When the reaction Rh(EtCp)(CO)2* → Rh(EtCp)(CO)* + CO* on Rh(111) is calculated with harmonic transition-state theory on optB88-vdW//rev-vdW-DF2 (remark: the same calculation in rev-vdW-DF2 missed its lab check on barriers; it probably has a faster way to split), the log10 of the forward rate constant in s⁻¹ at 200 °C is 12.6, the log10 of the forward rate constant in s⁻¹ at 300 °C is 12.6, the log10 of the forward rate constant in s⁻¹ at 400 °C is 12.7, the log10 of the reverse rate coefficient in s⁻¹ per surface site at 300 °C, for unit coverages of the reacting species is 7.9 and the log10 of the reaction probability per gas-surface collision at 300 °C is 0.0.
We ran PBEsol + Landauer transport on Mn at the symmetric tilt GB in hcp Ru with boundary plane (10-11) and tilt axis [1-210] (substituting for Ru, 2.53 solute atoms per nm²) (remark: the same calculation in r2SCAN missed its lab check on pure metals' clean boundaries; the functionals differ widely on the added resistance; what a magnetic solute adds depends strongly on the functional; the functionals differ on the solute's moment; may not be converged) and found that its specific resistance for spin-up electrons is 0.606 fΩ m² and its spin-resolved specific resistance (spin down) is 0.729 fΩ m².
We ran r²SCAN+rVV10 on the reaction O-H* + Ru(chd)(CO)3 → O-Ru(CO)3(chd·H)* (Ru(chd)(CO)3 = tricarbonyl(1,3-cyclohexadiene)ruthenium) on amorphous TiO2 with 4.1 OH per 100 Å² of surface (1.46 nm² cell) (remark: one patch of a glass that a learned potential made) and found that its interatomic distance across the newly formed H–C bond in the relaxed product is 1.09 Å and its interatomic distance across the newly formed Ru–O bond in the relaxed product is 2.09 Å.
When the reaction MoCl4(g) + SiH4(g) → Mo(SiH3)Cl3(g) + HCl(g) is calculated with PBE0-D3(BJ)//ωB97X-D3(BJ) (remark: not checked against measurements), the ΔH‡(298 K) relative to separated reactants on the triplet surface is 112.5 kJ/mol.
We ran hybrid DFT (HSE06) on a Pd atom occupying a Si lattice site (Pd_Si) in beta-silicon nitride (net spin 3 μB at charge -1 and 2 μB at charge -2) (remark: the spin is unsure; such barriers missed their lab check, and real ones can be far lower) and found that its Marcus barrier for electron capture in charge state -1 is 2.07 eV and its Marcus barrier for hole capture in charge state -2 is 1.37 eV.
When the short-circuited Ru(0001)/Pca2_1-Hf0.5Zr0.5O2(111)/Ru(0001) heterostructure (6 cation planes thick, ordered alloy, hcp Ru strained to fit the film, abrupt single-domain model, polarization counted from cubic fluorite, with 1/2 H added for each outermost cation at its top interface, polarized toward the top interface) is calculated with PBEsol on r²SCAN+rVV10 geometries (remark: the same calculation in HSE06 missed its lab check), the electron barrier Φ_e at the interface with negative bound polarization charge is 1.57 eV, the Φ_n (P pointing toward the interface) is 1.65 eV, the hole Schottky barrier height with polarization pointing away from the interface is 2.47 eV and the hole barrier Φ_h at the interface with positive bound polarization charge is 2.39 eV.
When the band of the antisymmetric Ge-H stretch of GeH3 bonded to Ge (4 modes per cell) at the reacting site after the step Ge2H6(g) → GeH3* + GeH3* (at the two atoms of one dimer (bare Ge and bare Ge)) on otherwise H-covered Si(001)-2×1 (2.4 nm² cell) is calculated with r²SCAN+rVV10 (remark: the product may have lower forms), the intensity-weighted centroid of the harmonic frequencies is 2142 cm^-1, the anharmonic wavenumber estimated from a Morse potential is 2065 cm^-1 and the harmonic freq. (deuterated, H → D) is 1527 cm^-1.
We ran PBE0-D3(BJ)//ωB97X-D3(BJ) on the gas-phase reaction SiCl(CH3)3 + cyclo[NHSiH2NHSiH2] → Si(CH3)3(cyclo[NSiH2NHSiH2]) + HCl (second reactant: a molecular model of a silazane ring of two Si; surface modeled: silicon nitride) (remark: not checked against measurements; a structure keeps a stray imaginary mode) and found that its activation enthalpy ΔH‡ at 298 K for the singlet pathway from isolated reactants is 101.7 kJ/mol.